Calculated properties

Within HISS, PtS8Se2Sn4 (space group #8) is found to have a calculated E_g (direct) of 2.283 eV.
Within hybrid DFT (HSE06), a neutral O interstitial defect in AsIn2Sb (space group #26) (relative to the pure elements, supercell of 32 atoms) (remark: doubtful: it includes the strain energy of another functional's geometry) is found to have a defect formation energy of -0.77 eV.